Computed values

PBEsol on HSE06 geometries run on polar orthorhombic HfO2 (space group #29), W(Hf), charge 0, spin 1, about C1 symmetry, nucleus: Hf with 7 O at 2.04 to 2.24 Å, 3.43 Å from the atom with the most spin (remark: the electron may be partly the host's own) finished: Voronoi atomic spin population ρ = 0.007 electrons
PBEsol on HSE06 geometries run on α-GaN, Si(Ga)-Li(Ga) associate, charge +1, spin 1, about C1 symmetry, nucleus: Si with 4 N at 1.73 to 1.80 Å, part of the defect, 3.87 Å from the atom with the most spin finished: Voronoi atomic spin population ρ = 0.000 electrons
r²SCAN on HSE06 geometries run on HfSiO4 (space group I41/amd), Si on Hf's site next to Y on Hf's site, charge 0, spin 1/2, about Cs symmetry, nucleus: Hf with 8 O at 2.08 to 2.29 Å, 4.13 Å from the atom with the most spin (remark: a lower, rearranged state exists) finished: Voronoi atomic spin population ρ = 0.000 electrons
r²SCAN on HSE06 geometries run on baddeleyite (ZrO2), Pt(Zr), charge +2, spin 1, about C1 symmetry, nucleus: Zr with 7 O at 2.05 to 2.28 Å, 3.72 Å from the atom with the most spin (remark: a lower, rearranged state exists) finished: Voronoi atomic spin population ρ = 0.001 electrons
DD-PBE0 on HSE06 geometries run on 3C-GaP, V(Ga)-Si(Ga) associate, charge -1, spin 1/2, about C1 symmetry, nucleus: P with 4 Ga at 2.36 to 2.38 Å, 3.84 Å from the atom with the most spin, the higher in isotropic coupling's size of 2 such finished: Voronoi atomic spin population ρ = 0.038 electrons
DD-PBE0 on HSE06 geometries run on diamond-cubic Ge (space group #227), N(Ge)-C(Ge) associate, at the measured lattice, charge -2, spin 1/2, about C1 symmetry, nucleus: Ge with 4 Ge at 2.45 to 2.54 Å, 5.61 Å from the atom with the most spin (remark: probably depends on the cell's size) finished: Voronoi atomic spin population ρ = 0.059 electrons
r²SCAN on HSE06 geometries run on 4H-SiC, substitutional vanadium on the Si site adjacent to substitutional Be on the Si site, 4H polytype, charge -2, spin 1/2, on the hexagonal site of Si and the quasi-cubic site of Si, about Cs symmetry, nucleus: C with 3 Si at 1.85 to 1.88 Å and 1 V at 1.98 Å, 1.98 Å from the atom with the most spin, mean of 2 alike finished: Voronoi atomic spin population ρ = -0.004 electrons
PBEsol on HSE06 geometries run on diamond cubic Si (space group #227), Se(Si)-Se(Si) associate, charge +1, spin 1/2, about D3d symmetry, nucleus: Si with 4 Si at 2.35 to 2.36 Å, 3.86 Å from the atom with the most spin, mean of 6 alike (remark: probably depends on the cell's size; sensitive to the k-mesh) finished: Voronoi atomic spin population ρ = 0.006 electrons
PBEsol on HSE06 geometries run on rutile TiO2 (space group P42/mnm), Cr on Ti's site, charge 0, spin 1, about C2 symmetry, nucleus: Ti with 6 O at 1.92 to 2.05 Å, 3.52 Å from the atom with the most spin, mean of 4 alike finished: Voronoi atomic spin population ρ = 0.017 electrons
r²SCAN on HSE06 geometries run on HfZrO4 (space group #7), H(i)-La(Zr) associate, polar orthorhombic phase, Hf and Zr in alternate (001) planes, charge -1, spin 1/2, about C1 symmetry, nucleus: Hf with 7 O at 2.06 to 2.23 Å, 3.37 Å from the atom with the most spin (remark: this charge is never the stable one) finished: Voronoi atomic spin population ρ = 0.026 electrons
PBEsol on HSE06 geometries run on cassiterite (SnO2), Mn(Sn), charge -1, spin 2, about C2h symmetry, nucleus: Sn with 6 O at 2.01 to 2.09 Å, 3.16 Å from the atom with the most spin, mean of 2 alike finished: Voronoi atomic spin population ρ = 0.007 electrons
PBEsol on HSE06 geometries run on low quartz (SiO2), Na(i)-Sn(Si) associate, charge 0, spin 1/2, about C1 symmetry, nucleus: Sn with 4 O at 1.99 to 2.05 Å, part of the defect and with the most spin finished: Voronoi atomic spin population ρ = 0.457 electrons
r²SCAN on HSE06 geometries run on A-La2O3, Zr(La)-Si(La) associate, charge +1, spin 1/2, about Cs symmetry, nucleus: Si with 4 O at 1.64 to 1.70 Å, 1 Zr at 3.09 Å and 2 La at 3.23 Å, part of the defect, 3.09 Å from the atom with the most spin (remark: this charge is never the stable one) finished: Voronoi atomic spin population ρ = 0.008 electrons
DD-PBE0 on HSE06 geometries run on cubic Y2O3 (space group Ia-3), F on O's site next to Zr on Y's site, charge -1, spin 1/2, on the Y site with 6 O at a mean 2.28 Å, about C1 symmetry, nucleus: Y with 6 O at 2.24 to 2.39 Å, 3.77 Å from the atom with the most spin finished: Voronoi atomic spin population ρ = 0.145 electrons
DD-PBE0 on HSE06 geometries run on β-Si3N4 (space group #176), Ti(Si)-Al(Si) associate, charge 0, spin 1/2, about C1 symmetry, nucleus: Si with 4 N at 1.72 to 1.77 Å, 1.77 Å from the atom with the most spin, the higher in isotropic coupling's size of 2 such finished: Voronoi atomic spin population ρ = 0.000 electrons
DD-PBE0 on HSE06 geometries run on wurtzite AlN, W(Al), charge -1, spin 2, about Cs symmetry, nucleus: Al with 4 N at 1.85 to 1.91 Å, 3.07 Å from the atom with the most spin (remark: sensitive to the k-mesh) finished: Voronoi atomic spin population ρ = 0.013 electrons
PBEsol on HSE06 geometries run on quartz-type GeO2, Y(Ge), charge +1, spin 1, about C1 symmetry, nucleus: Y with 7 O at 2.01 to 2.87 Å, part of the defect, 3.27 Å from the atom with the most spin (remark: a lower, rearranged state exists; the ground state is unsure) finished: Voronoi atomic spin population ρ = -0.010 electrons
r²SCAN on HSE06 geometries run on C (space group #227), Na(C), charge -2, spin 1/2, about C3v symmetry, nucleus: C with 4 C at 1.52 to 1.54 Å, 3.63 Å from the atom with the most spin, mean of 3 alike finished: Voronoi atomic spin population ρ = 0.012 electrons
r²SCAN on HSE06 geometries run on zincblende SiGe (space group #216), Pd(Si), an ordered alloy, charge -1, spin 1/2, about C1 symmetry, nucleus: Pd with 4 Ge at 2.39 to 2.42 Å, part of the defect and with the most spin (remark: not the lowest state that a search found; the ground state is unsure; sensitive to the k-mesh) finished: Voronoi atomic spin population ρ = 0.223 electrons
DD-PBE0 on HSE06 geometries run on alpha-Al2O3 (space group #167), Y(Al)-Y(Al) associate, charge -1, spin 1/2, about C1 symmetry, nucleus: Y with 7 O at 2.08 to 3.05 Å, part of the defect and with the most spin finished: Voronoi atomic spin population ρ = 0.298 electrons
PBEsol on HSE06 geometries run on sinoite (Si2N2O), P(Si)-Al(Si) associate, charge -1, spin 1/2, about C1 symmetry, nucleus: Si with 1 O at 1.62 Å and 3 N at 1.70 to 1.72 Å, 3.03 Å from the atom with the most spin (remark: this charge is never the stable one) finished: Voronoi atomic spin population ρ = 0.014 electrons
r²SCAN on HSE06 geometries run on zircon-type ZrSiO4, H(i)-Y(Zr) associate, charge -1, spin 1/2, about C1 symmetry, nucleus: O with 1 Si at 1.61 Å and 2 Zr at 2.16 to 2.20 Å, 2.16 Å from the atom with the most spin (remark: this charge is never the stable one) finished: Voronoi atomic spin population ρ = 0.035 electrons
DFT-HSE06 run on zinc-blende GaAs (space group F-43m), Ga on As's site next to Zn on Ga's site, charge 0, spin 1/2, about Cs symmetry, nucleus: Ga with 3 Ga at 2.40 to 2.50 Å, part of the defect and with the most spin (remark: probably depends on the cell's size) finished: Voronoi atomic spin population ρ = 0.228 electrons, net s-electron spin within the atom's projector augmented-wave sphere = -0.004 electrons, net p-electron spin within the atom's projector augmented-wave sphere = 0.201 electrons, d contribution to the site's PAW-sphere spin magnetisation = 0.010 electrons